compound  symmetry  case  functional  remark  result  experiment
Au3AsS4  Pmn21  -  TPSS  doubtful: the gap is so narrow that the bands may be inverted  electron effective mass 1.13 m₀  -
Cr5Ge  Cmmm  -  SevenNet-l3i5 (machine-learned potential)  -  ΔEf -0.02 eV per atom  -
C4Br2F6Te  C2/c  -  HSE06+D3  -  computed VBM–CBM gap 3.74 eV  -
GaBPAs  Pmm2, #25  -  HSE06  -  mass per unit volume 4.636 g cm⁻³; mean distance to the closest neighbouring atom 2.144 Å; lattice parameter along the a axis 3.540 Å; unit-cell parameter b 3.587 Å; lattice parameter c 5.258 Å; average B-site bond length (4 nearest neighbors) 2.100 Å  -
GePbC2  P3m1, #156  -  r2SCAN  -  DOS within ~0.4 eV of EF 0.114 states/eV per atom  -
InGaN2  Pmc21  -  PBEsol  -  bulk modulus B0 159 GPa  -
Mo3Rh  Pm-3n, #223  -  LDA  -  DOS within ~0.2 eV of EF 1.299 states/eV per atom  -
TiNbN2  P4/mmm  +1.6% biaxial strain in the (001) plane, other dimensions held  HSE06  doubtful  strain energy 12.54 meV/atom  -
ordered Mg1.5Zn0.5VO4  R-3m, #166  [0001] axis strained uniaxially by +2.4%  r2SCAN  -  mean transverse normal strain -0.629 %  -
PtNi  P213  -  r2SCAN  -  net magnetization 0.66 μB/atom  PtNi (disordered, Fm-3m): saturation moment per atom = 0.25 μB (disordered, vibrating sample magnetometer)
AuIn  P2_1/m, #11  -  PBEsol  -  ΔEf -0.24 eV per atom  AuIn (phase not stated): formation enthalpy = -0.234 eV/atom (298.15 K)
URhSb  F-43m  -  PBEsol  -  c12 96.52 GPa; c44 31.78 GPa; largest atomic spin magnetic moment 1.828 Bohr magnetons; isotropic Poisson ratio (VRH) 0.364; polycrystalline longitudinal sound velocity 4.058 km s⁻¹; vt (polycrystal) 1.875 km s⁻¹  -
Ba3ZrSn2O9  P4/mmm, #123  at p = 3 GPa  optB88-vdW  -  mh* (harmonic average over directions) 1.272 m₀  -
AgFeClBr3  P1, #1  -  HSE06  -  computed VBM–CBM gap 2.69 eV  -
Ti2MnIr2PdSn2  P-4m2, #115  -  PET-OMat-S (machine-learned potential)  -  V/N 15.8 Å^3/atom  -
La2Co4GeSb3  P-4m2, #115  -  LDA  -  net magnetization 0.16 μB/atom  -
CrRuIrGa  R3m, #160  [1-100] axis strained uniaxially by +2%  PBEsol+DMFT  -  computed VBM–CBM gap 0.00 eV  -
Sc4Si2N  I4/mmm, #139  -  r2SCAN  -  V/N 18.1 Å^3/atom  -
Ca2BiI  R-3m, #166  cell parameters taken from Sr2BiI  TASK  -  electron effective mass 0.57 m₀  -
WAs2  C2/m  -  LDA  -  DOS within ~0.2 eV of EF 0.399 states/eV per atom  -
In3GaAl2Sb5P  Cm, #8  -  MS0  -  electron effective mass 0.05 m₀  -
Ba4Co  Pm-3m, #221  -  MACE-MPA-0 (machine-learned potential)  -  V/N 50.7 Å^3/atom  -
ordered TiS1.25Te0.75  Pm, #6  -  MS-PBEl  -  DOS within ~0.4 eV of EF 0.346 states/eV per atom  -
Hf3Pt  Cmcm, #63  cell parameters taken from Hf3Co  HSE06  -  DOS within ~0.2 eV of EF 0.731 states/eV per atom  -
SbAs5S3Se6  Cm, #8  -  HSE06+D3(BJ)  -  computed VBM–CBM gap 0.98 eV  -
Ca3CoO  Pm-3m, #221  ↑↑↓ spin order  r2SCAN  -  net magnetization 0.07 μB/atom  -
PbFI  -  sheet, -1% uniaxial strain in its plane, at right angles to a shortest lattice vector  LDA  -  strain energy 0.411 meV/atom; uniaxial stress (tension positive) -0.486 N/m  -
TaWIr6  P-6m2  +1% biaxial strain in the (0001) plane  r2SCAN  -  V/N 14.9 Å^3/atom  -
ScCoGa5  P4/mmm  -  HSE06  -  ΔEf -0.41 eV per atom  -
MnCN2  P6_3/mmc, #194  -  PBEsol+SOC  not the ground state  largest atomic spin magnetic moment 4.409 Bohr magnetons; maximum absolute m_orb over all atomic sites 0.000 Bohr magnetons  -
PbHgTe2  C2/m, #12  -  r²SCAN-L  -  DOS within ~0.2 eV of EF 0.276 states/eV per atom  -
CaCuAl4Ge2  R-3m, #166  -  PET-OMat-S (machine-learned potential)  -  ΔEf -0.31 eV per atom  -